Computed values

DFT (r2SCAN) run on Mn₄ZnGaC₂ (P6̄m2) finished: magnetic moment = 0.0 μB/atom
DFT (r2SCAN) run on U₆Co₁₂Ge₄C (Im3̄m) finished: magnetic moment = 0.1 μB/atom
r2SCAN+rVV10 run on Sc₂In₃PuTe₆ (C2/m) finished: magnetic moment = 0.0 μB/atom
DFT (r2SCAN) run on MgPuN₂ (C2/m) finished: magnetic moment = 0.0 μB/atom
r2SCAN+U run on SrZnNpO₅ (C2/c) finished: magnetic moment = 0.0 μB/atom
DFT (r2SCAN) run on CrFe₂Pt (P4/mmm) finished: magnetic moment = 0.5 μB/atom
DFT (r2SCAN) run on VGe (P2₁3) finished: magnetic moment = 0.0 μB/atom
r2SCAN+U+rVV10 run on LiTlVI₆ (C2) finished: magnetic moment = 0.0 μB/atom
r2SCAN+U run on LiTl₂CoF₆ (Immm) finished: magnetic moment = 0.0 μB/atom
DFT (r2SCAN) run on Pt₂TiAl (Pmmm) finished: magnetic moment = 0.0 μB/atom
DFT (r2SCAN) run on Li₂V(AsO₄)(CO₃) (P2₁/m) finished: magnetic moment = 0.0 μB/atom
DFT (r2SCAN) run on Ca₄CoNi₂C₅ (C2/m) finished: magnetic moment = 0.0 μB/atom
DFT (r2SCAN) run on CoPt (R3̄m) finished: magnetic moment = 1.1 μB/atom; vs measured: CoPt (tetragonal, P4/mmm): saturation moment per atom = 1.18 μB
DFT (r2SCAN) run on TiVCu₄Al₂ (P4/mmm) finished: magnetic moment = 0.0 μB/atom
DFT (r2SCAN) run on K₂NaPuO₅ (Immm) finished: magnetic moment = 0.0 μB/atom
DFT (r2SCAN) run on Nb₂Fe₃Sn (P6₃/mmc) finished: magnetic moment = 0.0 μB/atom
r2SCAN+U run on Sr₂YBiCu₂O₇ (Ima2) finished: magnetic moment = 0.0 μB/atom
r2SCAN+U run on BiFe₂PaO₈ (I4̄m2) finished: magnetic moment = 0.0 μB/atom
DFT (r2SCAN) run on CrMnAl (P3m1) finished: magnetic moment = 0.0 μB/atom
DFT (r2SCAN) run on La₂Co₁₅Cu₂ (R3̄m) finished: magnetic moment = 1.3 μB/atom
r2SCAN+U run on SrNiF₄ (Cmcm) finished: magnetic moment = 0.0 μB/atom
DFT (r2SCAN) run on GdPdAuSi2 (I-4m2) finished: magnetic moment = 0.0 μB/atom
DFT (r2SCAN) run on La₄NiZn (P2₁/m) finished: magnetic moment = 0.1 μB/atom
DFT (r2SCAN) run on ZrFe3B2 (P6/mmm) finished: magnetic moment = 0.0 μB/atom